formula  symmetry  case  functional  remark  result
alpha-Al2O3  R-3c  C on Al's site next to Y on Al's site, in its lowest form at each charge  HSE06  the supercell may bias an open shell's anisotropy; not checked against measurements  slope of the formation energy with tensile biaxial strain in the (001) plane (charge 0) -215 meV/%; slope of the formation energy with tensile strain under uniaxial stress along [100] (charge 0, minimum over orientations) -115 meV/%; slope of the formation energy with tensile strain under uniaxial stress along [100] (charge 0, maximum over orientations) -32 meV/%
a-InGaZnO (In:Ga:Zn = 1:3:6)  -  O atom (bonded to 1 Ga and 2 Zn; to 1 Ga and 3 Zn without the defect; 3.21 Å from the defect) at interstitial H (charge -1; as H on metal; nearest metals Zn at 1.6 Å, Zn at 1.8 Å, Ga at 2.5 Å, Zn at 3.1 Å and Zn at 3.3 Å)  LAK on r²SCAN geometries  such values missed their lab check; a learned potential made the glass; usually not the lowest form at this charge  quadrupole coupling C_Q of ¹⁷O 3.03 MHz
amorphous Ga-Zn oxide (Ga:Zn = 2:1)  -  O atom (neighbours Ga at 1.84 Å (which has 4 O), Ga at 1.85 Å (5 O), Zn at 2.09 Å (4 O)), defect-free, quenched sample 4, 1 eV broadening, energy scale calibrated to ZnO's measured peak  r²SCAN with half a core hole  not checked against measurements; a learned potential made the glass  peak cross-section of the O K-edge absorption (1st of 3 peaks) 1.19 Mb; peak cross-section of the O K-edge absorption (2nd of 3 peaks) 0.99 Mb; peak cross-section of the O K-edge absorption (3rd of 3 peaks) 0.53 Mb
gold dialuminide (AuAl₂)  #225  self-supporting film (orientation (100), thickness 0.8 nm), 5-atomic-layer slab, Al termination on both surfaces, 300 K, current ∥ [001]  r²SCAN  not checked against measurements  ballistic conductance per width 9.59 G₀/nm; ballistic conductance per cross-sectional area 0.928 ×10¹⁵ S/m²; ratio to the bulk's ballistic conductance per area 1.27; ratio to the bulk's conductivity (at the same constant relaxation time) 0.860
a-InGaZnO (In:Ga:Zn = 3:1:2)  -  O atom (bonded to 2 In and 1 Ga; 3.79 Å from the defect) at interstitial H (charge -1; as a hydroxyl; nearest metals Zn at 2.4 Å, Zn at 2.5 Å, Ga at 2.9 Å, Ga at 3.2 Å and In at 3.3 Å)  HSE06 on r²SCAN geometries  such values missed their lab check; a learned potential made the glass; it may ionize in a larger cell; metals trap two of the electrons, and in HSE06 such forms are almost never as stable as charge +1; includes a lasting rearrangement of the glass  quadrupole coupling C_Q of ¹⁷O 3.69 MHz
clean (110) surface of GaAs  -  surface Ga atom (bonded to 3 As, and to O of the adsorbate; 0.3 Å below the adsorbate-free surface's top heavy atom) beside intact adsorbed AlMe2(OiPr), adsorbed at a surface density of 0.74 × 10¹⁴ per cm²  PBEsol ΔSCF on r²SCAN+rVV10 geometries  its lab check passed, but had no case like this; its calibration, in a metal, may not carry over  core-level Ga 2p3/2 binding energy (from the vacuum level of the adsorbate-free surface, calibrated to one measured line) 1121.68 eV
HfF4(-111)  -  reaction Hf* + 4 F* + 3 H2(g) → Hf vacancy + HfH3F(g) + 3 HF(g) at a top Hf atom (originally bonded to 6 F), 1.78 nm² cell  rev-vdW-DF2//r²SCAN+rVV10  r2SCAN+rVV10 missed its lab check on which materials etch  overall reaction energy per atom removed 9.17 eV
Mg:Hf₀.₅Zr₀.₅O₂ in the antipolar Pbca phase, 6.25 cation% Mg, with compensating V_O on 3.12% of O sites  -  εxx = εyy = -2% referred to the polar phase's (001) plane, this phase's own lowest-energy orientation, one SQS realization, Hf₁₅Zr₁₅Mg₂O₆₂  LDA  not checked against measurements  shortest edge of the pseudocubic cell 4.902 Å; middle edge of the pseudocubic cell 5.063 Å; longest edge of the pseudocubic cell 5.173 Å
a regular Si atom (as a self-trapping site) near the interface of amorphous SiO2 on amorphous InGaZnO4  -  0.4 Å into the amorphous SiO2 from interface 2, at a site bonded to 4 O, Fermi level at the VBM of amorphous InGaZnO4  HISS  one site in one model; not checked against measurements  formation energy from the neutral site as built (charge 0) 0.00 eV
the gas-phase protolysis WBr5 + PH3 → W(PH2)Br4 + HBr  -  -  transition-state theory with Eckart tunneling on r²SCAN-D4//ωB97X-D3(BJ)  the same calculation in ωB97M-V missed its lab check on rates; strong spin-orbit coupling is left out  log10 of the rate constant in cm³ molecule⁻¹ s⁻¹ (100 °C, high-pressure limit) -23.0; log10 of the rate constant in cm³ molecule⁻¹ s⁻¹ (200 °C, high-pressure limit) -21.1; log10 of the rate constant in cm³ molecule⁻¹ s⁻¹ (300 °C, high-pressure limit) -19.9; log10 of the rate constant in cm³ molecule⁻¹ s⁻¹ (400 °C, high-pressure limit) -18.9
tetragonal (P42/nmc) Hf₀.₇₅Zr₀.₂₅O₂:Ga with Ga at a cation-site fraction of 12.5% and compensating V_O at an O-site fraction of 3.12%  -  fully relaxed, single Hf₂₁Zr₇Ga₄O₆₂ SQS  LDA  not checked against measurements; the tetragonal cell is distorted, and is tetragonal only on average  mean optical permittivity 5.14
amorphous In-Zn-O with In:Zn = 1:3  -  In atom (bonded to 5 O and 1 H; to 5 O without the defect; 2.22 Å from the defect) at interstitial H (charge -1; as H on metal; nearest metals Zn at 1.6 Å, Zn at 1.9 Å, In at 2.2 Å, Zn at 3.0 Å and Zn at 3.1 Å)  r²SCAN  not checked against measurements; a learned potential made the glass; usually not the lowest form at this charge; without the cell's charged background, about 0.2 eV higher per unit of positive charge; with the core hole its sign may differ  initial-state In 1s binding-energy shift (relative to its element's mean in the defect-free film) -0.20 eV; initial-state In 1s binding-energy shift (relative to the same atom without the defect) -0.35 eV
bare NiSi(010), in the setting Pnma, whose b is the shortest axis  -  I atom (bonded to Si, and to Ni of the surface) of intact adsorbed SiI4, coverage 0.89 per nm²  PBEsol ΔSCF on r²SCAN+rVV10 geometries  not checked against measurements; the thin slab distorts; the surface is metastable, as it has a lower form; partly dissociated, with a bond stretched by over 18%; at best metastable, as a reacted form is lower  core-level I 3d5/2 binding-energy shift (relative to I bonded to Si in gaseous SiI4, after adding the adsorbate-free surface's work function) -2.13 eV
ZrO₂:Lu (Pca2₁, 6.25% cation-site substitution, 1.56% of O sites vacant for charge balance)  -  εxx = εyy = 0% referred to the polar phase's (111) plane, this phase's own lowest-energy orientation, one SQS realization, Zr₃₀Lu₂O₆₃  HSE06 on r²SCAN+rVV10 geometries  not checked against measurements  calculated band gap (counting any defect levels) 4.85 eV
Al₀.₂₅Ga₀.₇₅N/SiO₂ heterostructure formed on the polar surfaces of Al₀.₂₅Ga₀.₇₅N  -  Al atom (bonded to 4 N at 1.80 to 1.91 Å; 1.8 Å from the defect's centre; 1.4 Å into the Al0.25Ga0.75N from the interface at the N face (000-1) of Al0.25Ga0.75N) at an N dangling bond (backed by two Al and one Ga) (charge -1; 1.1 Å into the Al0.25Ga0.75N from the interface at the N face (000-1) of Al0.25Ga0.75N) in a stack  HSE06  one small model of the interface  intrinsic-atomic-orbital (IAO) charge of Al (ground state) 1.08 e
amorphous InGaZnO₄ cooled from the melt at 3 K/ps  -  O atom (bonded to 1 In, 1 Ga and 2 Zn; 3.66 Å from the defect) at interstitial H (charge +1; as a hydroxyl; nearest metals In at 2.6 Å, In at 2.6 Å, In at 2.6 Å, Zn at 2.7 Å and Zn at 3.0 Å)  r²SCAN  not checked against measurements; a learned potential made the glass; without the cell's charged background, about 0.2 eV higher per unit of positive charge; with the core hole its sign may differ  initial-state O 1s binding-energy shift (relative to its element's mean in the defect-free film) -0.06 eV; initial-state O 1s binding-energy shift (relative to the same atom without the defect) 0.06 eV